DFT results

AlPdRh2 (I4/mmm, #139), cell parameters taken from Rh2PdSn by DFT (LDA) → DOS within ~0.2 eV of EF 1.347 states/eV per atom, mean Fermi speed 2.102 10⁵ m/s
phi-In2Ag, biaxial ε∥ = -1%, (001) plane by DFT-r2SCAN → density ρ 8.415 g cm⁻³, average distance from each atom to its closest neighbor 2.927 Å
M'-TaLuO4 by DFT-r2SCAN → computed lowest direct bandgap 4.960 eV
ordered InAs0.75P0.25 (Cm, #8) by DFT-PBEsol → ΔHf -0.19 eV/atom
BiNi2PTe2 (Pm, #6) by r²SCAN+rVV10 → volume per atom 21.5 A^3/atom
NiTa (P4/nmm, #129) by HISS → volume per atom 14.1 A^3/atom
AgPN2 (I-42d, #122), at a pressure of 4 GPa by DFT-PBEsol → static εr 11.3
ScPt2Ga (I-4m2) by DFT-PBEsol → volume per atom 15.7 A^3/atom